DFT results

NbFeNiO4F2 (Pm) was studied in r²SCAN+U, where its largest magnetic moment from the spin density integrated over an atomic sphere equals 3.93 Bohr magnetons.
Within r²SCAN+rVV10, SnBa2CsS4 (Cmcm) is found to have a volume-specific absorption cross-section σ_abs/V of a small sphere in H₂O (400–700 nm) of 1.9 μm²/μm³ and a volume-specific absorption cross-section σ_abs/V of a small sphere in H₂O (700–1350 nm) of 13 μm²/μm³.
Within DFT (r2SCAN), Ba2PuO5 (C2/c) is found to have a computed smallest direct gap of 0.91 eV and a computed Eg (with SOC) of 0.79 eV.
Ru2BaGe2 (Fddd) was studied in DFT (r2SCAN), where its density of states at the Fermi level equals 0.27 per eV per atom.
Within r²SCAN+rVV10, In3SbSe2 (I4/mmm) is found to have an imaginary part of the interband dielectric function at 0.5 eV of 13, an imaginary part of the interband dielectric function at 0.75 eV of 14, an imaginary part of the interband dielectric function at 1 eV of 16, an imaginary part of the interband dielectric function at 1.25 eV of 14, an imaginary part of the interband dielectric function at 1.5 eV of 10 and an imaginary part of the interband dielectric function at 2 eV of 12.
Within DFT (r2SCAN), Ti5MoBi2 (I4/mmm) is found to have an elastic modulus c11 of 211 GPa, an elastic modulus c12 of 80.5 GPa, an elastic modulus c13 of 77.1 GPa, an elastic modulus c33 of 236 GPa, an elastic modulus c44 of 58.8 GPa and an elastic modulus c66 of 49.2 GPa.
Ca3Se2S (Immm) was studied in r²SCAN + SOC, where its r2SCAN Eg w/ SOC equals 2.43 eV.
AuNi6Y12 (Im-3) was studied in DFT (r2SCAN), where its electron population outside the atomic regions per formula unit equals 1.36.